## In2Ga5As7 [R3m, no. 160]
PET-OMAD-S (machine-learned potential) results
softest optical mode frequency at q = 0 (negative if unstable): 27.59 cm^-1
κl,avg (300 K): 13.07 W m⁻¹ K⁻¹
phonon thermal conductivity κph in the plane normal to c at 300 K: 14.63 W m⁻¹ K⁻¹
c-axis κ_lat at 300 K: 9.946 W m⁻¹ K⁻¹
lattice thermal conductivity (κxx + κyy + κzz)/3 at 300 K with one isotope per element: 13.17 W m⁻¹ K⁻¹